First-principles data

According to DFT-r2SCAN, the (0001) facet of ZrPdF6 (Fm-3m) has a specific surface energy of 0.48 J/m2. At the DFT-HSE06 level, C2/c clinoferrosilite (FeSiO3) shows a ΔHf of -2.39 eV per atom. Experiment gives FeSiO3 (phase not stated) a formation enthalpy of -285.89 kcal/mol (298 K). At the r2SCAN+DMFT at 600 K, paramagnetic level, α-MnMoO4 (C2/m) (double counting: following, bands: r2scan, kelvin: 600) shows a DMFT band gap in the paramagnetic phase of 2.48 eV, a maximum single-axis long-lived local moment of the paramagnetic phase from DMFT of 4.80 μ_B and a max. local √⟨m_z²⟩ (DMFT) of 4.82 μ_B. At the derived from DFT (r2SCAN) level, Zn3In2O6 (P1) shows a band gap of the r2SCAN starting point for G0W0 of 1.26 eV. At the DFT-r2SCAN level, SrCa4P3O12F (P2_1/m) shows a ΔHf of -3.26 eV per atom. According to DFT-r2SCAN, the (112) surface of Sc5Bi4Se (I4/mmm) has a work function φ of 3.97 eV. According to DFT-r2SCAN, the (010) surface of Ti4Cr2Ge5 (Ibam) has a specific surface energy of 1.54 J/m2. According to DFT-r2SCAN, SrTh3Bi4 (Cmmm) has a theoretical energy band gap of 0.00 eV.